DFT results

LDA gives a rock-salt MgO supercell with 1 of its 16 Mg atoms replaced by Be ((001) film at -1% biaxial strain, space group Cm, pseudocubic axes a ≤ b) (remark: not checked against measurements; includes local shifts around the defects) an average polar displacement of Mg along a of 0.013 Å, a mean Mg polar displacement ⟨ub⟩ of 0.013 Å, a polar displacement parallel to c averaged over magnesium sites of 0.017 Å and a point-charge polarization with formal ionic charges of 9.8 μC/cm2.